optB86b-vdW on r²SCAN geometries gives vacancy-assisted tantalum migration in RuAl (Pm-3m) (substitutional on the Al site, paired with an Al vacancy, chemical potentials limited by the elemental phases or spontaneous vacancy formation, competing compounds neglected) (remark: the same calculation in r2SCAN missed its lab check; the vacancy wasn't relaxed in its final electronic state; diffusion in real samples may be far faster) an Ea for diffusion, equilibrium cv, Ru-rich of 6.39 eV and an Ea for diffusion, equilibrium cv, Al-rich of 7.65 eV.

r²SCAN on r²SCAN+rVV10 geometries gives a surface O atom (bonded to Si, and to Si of the adsorbate; 0.3 Å below the adsorbate-free surface's top heavy atom; one of 2 alike) beside the adsorbed product of the step O-H* + O-Si(OEt)3* → (O)2Si(OEt)2* + EtOH (earlier: Si(OEt)4 binds at O-H and loses OEt as EtOH) on SiO2 (amorphous, 4.1 surface OH per nm²) (surface concentration Γ = 0.69 nm⁻²) (remark: one small patch, and a learned potential made the glass; the surface is metastable, as it has a lower form; the product may have lower forms) an O Bader charge (ground state) of -1.61 e, a final-state Bader charge of O, including the core-hole charge of -0.89 e and a peak-to-peak variation of the initial-state oxygen 1s shift among like atoms of 0.28 eV.

HSE06 gives tungsten at the gallium position in ZB GaAs an emission FWHM at 300 K for hole capture in charge state 0 of 0.20 eV.

PBE0-D3(BJ)//ωB97X-D3(BJ) predicts that O atom elimination from NbOF2 upon gas-phase electron capture to leave the NbF2⁻ anion (remark: not checked against measurements) has a thermochemical threshold Eth(0 K) of 6.21 eV.

PBEsol with a finer k-mesh on r²SCAN+rVV10 geometries predicts that a metal-ferroelectric-metal stack of (001)-oriented P4mm PbTiO3 and Pt(001) electrodes at zero bias (16 cation planes thick, ending in TiO2 below and PbO above, fcc Pt strained to fit the film, abrupt single-domain model, at the top electrode) (remark: the same calculation in r2SCAN+rVV10 missed its lab check; a band edge is near the Fermi level in r2SCAN+rVV10, so carriers may spill into the film; includes any change in the interface's bonding) has a change in the interfacial barrier EC − EF on ferroelectric switching (P away from minus toward the electrode) of 0.24 eV.

RPBE//rev-vdW-DF2 predicts that the surface reaction RuO(C6H6)_ads → Ru(C6H6)_ads + O_ads on single-crystal Ru(10-11) (remark: close to its periodic image, so may depend on the cell's size) has a forward barrier Ea,fwd, referenced to the adsorbed reactant of 0.31 eV.

LAK on r²SCAN geometries predicts that SiGe (F-43m) with In on 3.12% of the Ge sites (7.3×10²⁰ cm⁻³) (ordered alloy, periodic array of neutral dopants, at the undoped r2SCAN lattice, no spin-orbit coupling) (remark: not checked against measurements) has an undoped-host L-valley offset EL − Ec of 0.451 eV and a doping-induced change in the conduction valley offset EL − Ec of 0.018 eV.

DD-r²SCAN gives cobalt on a lattice site in diamond cubic Si (Fd-3m) (most stable configuration of each charge state) an Ω_rel for q = -1 with EF at the valence-band maximum of -4.1 Å³, a relaxation volume in charge state -1 with the Fermi level at the conduction band minimum of -1.4 Å³, a lowest (most negative or least positive) strain derivative of the formation energy among defect orientations, (001) biaxial tension, charge state -1, Fermi level at the valence band maximum of -54 meV/%, a maximum dE_f/dε over defect orientations for biaxial tensile strain in the (001) plane, q = -1, EF at the VBM of 75 meV/%, a dE_f/dε for uniaxial stress ∥ [110] (ε > 0 in tension, q = -1, EF = E_VBM, min. over orientations) of -25 meV/% and a strain coefficient of the formation energy (tension positive) for uniaxial loading along [110] with free lateral relaxation, most positive over orientations, charge -1, Fermi level at EV of 35 meV/%.

r²SCAN+rVV10 gives the reaction EtOH → C2H5O* + H* (by C-H scission; EtOH = ethanol) on clean (110) facet of W (1.13 nm² surface unit cell) (remark: this method missed its lab check on barriers) an activation energy Ea referenced to the adsorbed state of 0.66 eV and a ΔETS (vs. separated reactants) of -0.48 eV.

HSE06 gives F on C's site next to a vacancy of Si in 4H-SiC (P63mc) (on the hexagonal site of C and the quasi-cubic site of Si, net spin 1 μB at charge 0 and 0 μB at charge -1) a charge-state transition level (0/-) referenced to the VBM of 2.04 eV and a charge-state transition level (0/-) under the CBM of 1.11 eV.

r²SCAN gives La on Hf's site in a stack of monoclinic HfO2(010) between Mo(110) electrodes with 5.6 more O per nm² (5.3 Å from the electrode's outer plane at interface 1, in the monoclinic HfO2, at a site bonded to 7 O, 9.4×10¹³ per cm²) (remark: one site in one model; not checked against measurements) a formation energy for an electron chemical potential equal to the electrode Fermi level, using double-hcp La and hcp Hf as elemental references of 1.12 eV.

r²SCAN-D4/SMD//B3LYP-D4 gives the aqueous cleavage of the Si-O bond of Si(OSiH3)F2-OSiH3 (a cluster model of SiO2) by H2PO4⁻ (3 further explicit waters, etchant at 1 mol/L, associative path) (remark: this method missed its lab check; in ωB97M-V/SMD it lies below a neighboring minimum, so is no barrier from that side) a relative Gibbs energy of TS1 (Si-O formation, 25 °C, separated reactants taken as zero) of 21.6 kJ mol⁻¹, a relative Gibbs energy of the third transition state (hydrogen transfer, 25 °C, separated reactants = 0) of 27.9 kJ mol⁻¹ and a ΔG‡ of TS4 (H transfer) measured from the separated reactants at 25 °C of 22.0 kJ mol⁻¹.

r²SCAN-D4//ωB97X-D3(BJ) gives the gas-phase abstraction Ru(PhEt)(chd) + OH → Ru(cyclo[CH2CHCHCHCHCH])(PhEt) + H2O (PhEt: ethylbenzene, chd: 1,3-cyclohexadiene) (remark: the same calculation in ωB97M-V missed its lab check on transition metals' reaction enthalpies) an enthalpy of reaction at 298 K of -133.9 kJ mol⁻¹.

r²SCAN+rVV10 gives zinc blende ZnO with Be on 4.17% of the cation sites (stress-free, one quasi-random Zn46Be2O48 cell) a Bader charge of Zn (average) of 1.28 e, a Bader charge of Be (average) of 1.76 e and a Bader charge of O (average) of -1.30 e.

r²SCAN+rVV10 predicts that an MFM capacitor at 0 V (ferroelectric: Pca21 Hf0.5Zr0.5O2 (001), both electrodes: Si-terminated CoSi2 (001)) (monodomain ordered-alloy film 10 cation layers thick, fluorite-type CoSi2 strained into registry with it, atomically sharp interfaces, cubic fluorite taken as zero polarization) (remark: not checked against measurements; the electrode is strained by up to 5.1%) has an out-of-plane polarization at the film center normalized to the bulk value of 101 %.

r²SCAN predicts that iridium on a lattice site in alpha-Ge has a QTAIM charge of the Ir atom with the defect in the +1 charge state of -0.67 e, a QTAIM charge of the Ir atom with the defect in the 0 charge state of -0.75 e and a QTAIM charge of the Ir atom with the defect in the -1 charge state of -0.81 e.

r²SCAN+rVV10 gives antipolar orthorhombic HfO2 (Pbca) with 12.5 cat.% La, 6.25 cat.% Ge and charge-compensating oxygen vacancies (3.12% of O sites) (stress-free, Hf26La4Ge2O62 SQS supercell, one configuration) an effective coordination number of O of 3.1 and a mean interatomic distance from O to its bonded neighbors of 2.108 Å.

LDA predicts that CaTiO3 perovskite (epitaxial (001) film, -1% in-plane biaxial strain, P21/m symmetry, axes apc ≤ bpc) (remark: not checked against measurements) has a unit-cell edge length a of 3.729 Å, a lattice constant b of 3.729 Å, a lattice constant c of 3.798 Å, a volume per formula unit of 52.81 Å³, a mean octahedron–anion–octahedron bond angle of 152.6 degrees and a max(abs(α − 90°), abs(β − 90°), abs(γ − 90°)) of 1.2 degrees.

PBE0-D3(BJ)/SMD//B3LYP-D4 predicts that the GeH2(OH)-SnH3 + CH3C(O)OOH reaction in water (Ge-Sn bond oxidation, cluster model of GeSn) (3 extra explicit waters, c(etchant) = 1 mol/L, oxidation in one step) (remark: this method missed its lab check; B3LYP-D4 and ωB97M-V disagree, so the saddle may be misplaced) has a largest free energy barrier at 25 °C measured from the reactants or any preceding minimum of 102.4 kJ mol⁻¹ and a log10(k_Eyring/s⁻¹) per bond at 25 °C with 1 mol/L etchant of -5.1.

harmonic transition-state theory on r²SCAN+rVV10//rev-vdW-DF2 predicts that the reaction Al(CH3CH(CH2)CH3)* → Al* + CH3CH(CH2)CH3* on Al/Ni-terminated NiAl(110) (remark: the same calculation in rev-vdW-DF2 missed its lab check on barriers; the saddle has no imaginary mode on a rigid slab) has a log10 of the forward rate constant in s⁻¹ at 200 °C of -4.9, a log10 of the forward rate constant in s⁻¹ at 300 °C of -2.0, a log10 of the forward rate constant in s⁻¹ at 400 °C of 0.1 and a log10 of the reverse rate constant in s⁻¹ at 300 °C, per site at unit coverages of 10.0.

BEEF-vdW on rescaled rev-vdW-DF2 geometries gives Ru_W in WSi2(112) (tetragonal, Si-terminated, site depth 3.1 Å) (remark: the same calculation in rev-vdW-DF2 missed its lab check on pure metals) an energy to replace one tungsten atom with ruthenium using the elemental solids as reservoirs of -0.55 eV and an energy of the impurity at this site relative to the same kind of site 5.1 Å deep (negative means more stable here) of -0.17 eV.

PBEsol gives wurtzite Al0.75Sc0.25N doped with 2.08% In on the cation sites (stress-free, Al35Sc12InN48 SQS supercell, one configuration) a vL along c at constant D of 8.90 km s⁻¹.

B2GP-PLYP-D3(BJ)//ωB97X-D3(BJ) predicts that the gas-phase dissociation AlCl2(NCO) → AlCl2 + NCO (remark: not checked against measurements) has a dissociation energy at 0 K of 5.27 eV.

rev-vdW-DF2 predicts that Si2Cl6(ads) → 2 SiCl3(ads) on Mo5Si3(110) with Si termination (remark: this method missed its lab check; the path may rise further; a lower path, on which other bonds change too, may exist; only an estimate, as no saddle converged) has a forward barrier Ea,fwd, referenced to the adsorbed reactant of 0.62 eV and a transition-state energy relative to the gas-phase reactant of 0.10 eV.

scalar-relativistic r²SCAN predicts that an isolated pair of neutral C and K atoms (lowest electronic state found, the interaction energy over the bare nuclei's repulsion) (remark: not checked against measurements) has a screening function at r = 0.8 Å of 0.0355, a screening function at r = 0.9 Å of 0.0237, a screening function at r = 1 Å of 0.0159, a screening function at r = 1.1 Å of 0.0109, a screening function at r = 1.2 Å of 0.00761 and a screening function at r = 1.3 Å of 0.00545.

r²SCAN+rVV10 gives the reaction [C2H3O2]* + MoCl5 → Cl* + [C2H3O2]MoCl4* at a full inhibitor layer of acetic acid (bound by AcOH → C2H3O2* + ½ H2; 6.7 per nm²) on clean (111) facet of Cu (1.48 nm² surface unit cell) (remark: not checked against measurements) a reaction energy from the separated reactants to the adsorbed products of -1.23 eV.

HSE06 on r²SCAN+rVV10 geometries gives a free-standing (11-20) film of 4 cation layers cut from hexagonal (P-3m1) La2O3 (indexed on a 3.9 × 3.9 × 6.1 Å cell, bare) (remark: this method missed its lab check; the k-mesh can miss a band edge) an E_vac − E_VBM(bulk) averaged over both surfaces of 4.87 eV.

BEEF-vdW on rescaled rev-vdW-DF2 geometries gives a single Ru-for-Co substitution 0.7 Å under the terminating Si plane of CoSi2(111) (remark: the same calculation in rev-vdW-DF2 missed its lab check on pure metals; the thin clean slab is slightly more stable with its upper planes slid) an E_sub (Ru from Ru(s), Co to FM Co(s)) of 0.38 eV.

rev-vdW-DF2 predicts that the reaction cyclo[C(CH3)CH2CH2CH2CH]* → cyclo[C(CH3)CH2CH2CHCH]* + H* on Pt(111) (remark: not checked against measurements) has a ΔrE for separately adsorbed species of -0.26 eV.

PBEsol ΔSCF on HSE06 geometries gives an Al atom (bonded to 3 N at 1.88 to 1.91 Å; 1.9 Å from the defect's centre; 6.0 Å into the Al0.25Ga0.75N from the interface at the Ga face (0001) of Al0.25Ga0.75N) at an N vacancy (charge 0; spin moment 1 μB; 6.1 Å into the Al0.25Ga0.75N from the interface at the N face (000-1) of Al0.25Ga0.75N) in a stack of Al2O3/Al0.25Ga0.75N(0001) stack (remark: atoms' shifts narrowly missed their lab check; one small model of the interface; the glass has partly ordered; the frozen core made Al's shifts 12% off in test molecules) an initial-state Al 2p CLS vs. the mean line of the defect-free Al0.25Ga0.75N interior of 0.66 eV.

r²SCAN predicts that F at the Σ5 (210)[001] symmetric tilt grain boundary in fcc Rh (one solute atom per 0.81 nm²) (remark: only its sign was checked against measurements; the host has moments that may be an artifact) has a Rice-Wang change in work of separation per solute atom, solute left in its as-cleaved position (negative if embrittling) of -2.78 eV and a solute-induced change in work of separation, without solute migration to a more stable surface site of -0.55 J/m².

r²SCAN gives an O atom (bonded to 2 In and 1 Ga; 3.24 Å from the defect) at interstitial H (charge -1; as H on metal; nearest metals In at 1.8 Å, Zn at 2.0 Å, In at 2.8 Å, Ga at 2.9 Å and Zn at 3.2 Å) in amorphous In-Ga-Zn-O (In:Ga:Zn = 1:3:2) (remark: not checked against measurements; a learned potential made the glass; usually not the lowest form at this charge; without the cell's charged background, about 0.2 eV higher per unit of positive charge; with the core hole its sign may differ) an initial-state chemical shift of the O 1s binding energy from its mean in the defect-free film of 0.16 eV and an initial-state O 1s core-level binding energy shift relative to the same atom in the defect-free structure of -0.04 eV.